Simulation summary

DFT (r2SCAN) run on Ni2PtTi2 (P4/mbm, #127) finished: theoretical energy band gap = 0.00 eV